formula	system	functional	remark	thermochemical threshold Eth(0 K) [eV]
the gas-phase dissociative ionization e⁻ + nPrCHO → nPr + HCO⁺ + 2 e⁻	parent molecule: butanal	ωB97M-V//ωB97X-D3(BJ)	-	11.73
gas-phase dissociative ionization e⁻ + BF3(py) → BF3⁺ + pyridine + 2 e⁻	py: pyridine	r²SCAN-D4//ωB97X-D3(BJ)	not checked against measurements	15.85
the gas-phase dissociative ionization e⁻ + CFCl → CF + Cl⁺ + 2 e⁻	-	PBE0-D3(BJ)//ωB97X-D3(BJ)	-	16.43
gas-phase dissociative electron attachment e⁻ + SnMe3(iPr) → SnMe3⁻ + iPr	-	PBE0-D3(BJ)//ωB97X-D3(BJ)	not checked against measurements	1.03